{"compound": "InGaZnO4 (amorphous, quench rate = 3 K/ps)", "system": "O atom (bonded to 1 In, 2 Ga and 1 Zn; 3.78 Å from the defect) at an O vacancy (charge +2; the missing O was bonded to 3 Ga; nearest metals Ga at 1.7 Å, Ga at 2.1 Å, Ga at 2.7 Å, Ga at 2.7 Å and In at 3.3 Å)", "method": "LAK on r²SCAN geometries", "remark": "such values missed their lab check; a learned potential made the glass; includes a lasting rearrangement of the glass", "oxygen-17 quadrupolar coupling C_Q [MHz]": -2.90}
{"compound": "amorphous oxide with a metal composition of In:Ga:Zn = 3:1:2", "system": "O atom (bonded to 3 In and 1 Ga; 2.82 Å from the defect) at an O vacancy holding two H (charge +2; as one H on metal and a hydroxyl; the missing O was bonded to 2 In, 1 Ga and 1 Zn; nearest metals In at 2.0 Å, In at 2.2 Å, Ga at 2.2 Å, Zn at 2.9 Å and Ga at 3.4 Å)", "method": "HSE06 on r²SCAN geometries", "remark": "such values missed their lab check; a learned potential made the glass", "oxygen-17 quadrupolar coupling C_Q [MHz]": -2.72}
{"compound": "amorphous oxide with a metal composition of In:Ga:Zn = 2:1:2", "system": "O atom (bonded to 1 Ga and 2 Zn; to 1 Ga and 3 Zn without the defect; 3.24 Å from the defect) at interstitial H (charge -1; as H on metal; nearest metals Zn at 1.6 Å, In at 2.1 Å, Zn at 2.5 Å, Ga at 2.5 Å and Zn at 3.2 Å)", "method": "r²SCAN", "remark": "such values missed their lab check; a learned potential made the glass; usually not the lowest form at this charge; includes a lasting rearrangement of the glass", "oxygen-17 quadrupolar coupling C_Q [MHz]": 4.13, "η_Q": 0.55}
{"compound": "Ga2O3 in the amorphous phase", "system": "O atom (bonded to 3 Ga; 3.48 Å from the defect) at an O vacancy holding two H (charge 0; as two H on metals; the missing O was bonded to 3 Ga; nearest metals Ga at 1.8 Å, Ga at 1.8 Å, Ga at 2.5 Å, Ga at 3.1 Å and Ga at 3.5 Å)", "method": "LAK on r²SCAN geometries", "remark": "such values missed their lab check; a learned potential made the glass", "oxygen-17 quadrupolar coupling C_Q [MHz]": 5.70}
{"compound": "amorphous oxide with a metal composition of In:Ga:Zn = 4:2:3", "system": "O atom (bonded to 2 In and 2 Zn; 3.82 Å from the defect) at interstitial H (charge +1; as a hydroxyl; nearest metals Zn at 2.3 Å, Zn at 2.4 Å, In at 2.7 Å, In at 2.8 Å and Ga at 2.9 Å)", "method": "r²SCAN", "remark": "such values missed their lab check; a learned potential made the glass; the structure isn't a minimum in HSE06; includes a lasting rearrangement of the glass", "oxygen-17 quadrupolar coupling C_Q [MHz]": 1.45, "η_Q": 0.17}
{"compound": "amorphous oxide with a metal composition of In:Ga:Zn = 5:1:3", "system": "O atom (bonded to 4 In; 3.41 Å from the defect) at an O vacancy holding one H (charge +1; as H on metal; the missing O was bonded to 2 In, 1 Ga and 1 Zn; nearest metals In at 2.0 Å, In at 2.2 Å, Zn at 2.5 Å, Ga at 2.8 Å and Zn at 3.6 Å)", "method": "r²SCAN", "remark": "such values missed their lab check; a learned potential made the glass; the structure isn't a minimum in HSE06", "oxygen-17 quadrupolar coupling C_Q [MHz]": -0.97, "η_Q": 0.45}
{"compound": "amorphous In-Ga-Zn oxide (In:Ga:Zn = 4:1:1)", "system": "O atom (bonded to 2 In and 1 Ga; 2.50 Å from the defect) at an O vacancy holding one H (charge -1; as H on metal; the missing O was bonded to 3 In and 1 Ga; nearest metals In at 1.6 Å, In at 1.7 Å, In at 2.5 Å, In at 3.3 Å and In at 3.4 Å)", "method": "HSE06 on r²SCAN geometries", "remark": "such values missed their lab check; a learned potential made the glass; it may ionize in a larger cell; metals trap two of the electrons, and in HSE06 such forms are almost never as stable as charge +1", "oxygen-17 quadrupolar coupling C_Q [MHz]": 6.21}
{"compound": "amorphous oxide with a metal composition of In:Ga:Zn = 2:2:1", "system": "O atom (of a hydroxyl; neighbours Ga at 2.07 Å (which has 5 O), In at 2.27 Å (5 O), In at 2.35 Å (6 O); H at 0.969 Å; 0.97 Å from the defect) at interstitial H (charge -1; as a hydroxyl; nearest metals Ga at 2.4 Å, In at 2.6 Å, In at 2.7 Å, In at 3.2 Å and In at 3.2 Å)", "method": "LAK on r²SCAN geometries", "remark": "such values missed their lab check; a learned potential made the glass; metals trap two of the electrons, and in HSE06 such forms are almost never as stable as charge +1; includes a lasting rearrangement of the glass", "oxygen-17 quadrupolar coupling C_Q [MHz]": -6.72, "η_Q": 0.46}
{"compound": "amorphous oxide with a metal composition of In:Ga:Zn = 3:1:1", "system": "O atom (bonded to 3 In and 1 Zn; 2.78 Å from the defect) at an O vacancy holding two H (charge +2; as one H on metal and a hydroxyl; the missing O was bonded to 1 In and 3 Zn; nearest metals In at 2.0 Å, Zn at 2.1 Å, Zn at 2.3 Å, Zn at 2.8 Å and Zn at 3.1 Å)", "method": "r²SCAN", "remark": "such values missed their lab check; a learned potential made the glass", "oxygen-17 quadrupolar coupling C_Q [MHz]": 2.47, "η_Q": 0.57}
{"compound": "amorphous oxide with a metal composition of In:Ga:Zn = 1:1:2", "system": "O atom (bonded to 1 Ga and 2 Zn at 1.84 to 1.94 Å) (the lower in coupling of 2 such), quenched, defect-free, sample ID 6", "method": "HSE06 on r²SCAN geometries", "remark": "such values missed their lab check; a learned potential made the glass; the sign means little, as η is near 1", "oxygen-17 quadrupolar coupling C_Q [MHz]": 4.81}
{"compound": "amorphous In-Ga-O with In:Ga = 1:2", "system": "O atom (bonded to 3 Ga; 2.94 Å from the defect) at an O vacancy holding one H (charge +1; as H on metal; the missing O was bonded to 2 In and 1 Ga; nearest metals Ga at 1.9 Å, In at 2.2 Å, In at 2.4 Å, Ga at 3.0 Å and Ga at 3.4 Å)", "method": "r²SCAN", "remark": "such values missed their lab check; a learned potential made the glass", "oxygen-17 quadrupolar coupling C_Q [MHz]": 6.27, "η_Q": 0.07}
{"compound": "amorphous In-Zn-O with In:Zn = 1:3", "system": "O atom (bonded to 1 In and 3 Zn at 1.92 to 2.24 Å), quenched, defect-free, sample ID 3", "method": "HSE06 on r²SCAN geometries", "remark": "such values missed their lab check; a learned potential made the glass", "oxygen-17 quadrupolar coupling C_Q [MHz]": 2.69}